Calculated properties

With PBEsol, we obtain for N randomly substituted for Ni in intermetallic Ni2Al3 in P-3m1 (6.0 per 100 lattice sites, or 15% of the Ni sites) (remark: many defects may have changed form on relaxing) a d_min(N–N) of 2.78 Å, a minimum N–Ni nearest-neighbor distance of 3.08 Å, a minimum N–Al nearest-neighbor distance of 1.83 Å, a d_min(Ni–Ni) of 2.54 Å, a minimum Ni–Al nearest-neighbor distance of 2.27 Å and a d_min(Al–Al) of 2.54 Å.
With PBEsol, we obtain for a random distribution of interstitial nitrogen in trimolybdenum silicide (Mo3Si) in Pm-3n (6.2 per 100 lattice sites) a d_min(N–N) of 2.60 Å, a minimum N–Si nearest-neighbor distance of 1.69 Å, a minimum N–Mo nearest-neighbor distance of 1.99 Å, a d_min(Si–Si) of 3.65 Å, a minimum Si–Mo nearest-neighbor distance of 2.41 Å and a d_min(Mo–Mo) of 2.33 Å.